First-principles data

LAK predicts that a stack of monoclinic HfO2(010) between TiN(001) electrodes (interface-2) (remark: one small model of the interface; the same calculation in HSE06 failed its lab check on electron barriers) has a hole barrier from the Fermi level to the oxide's VBM of 3.91 eV.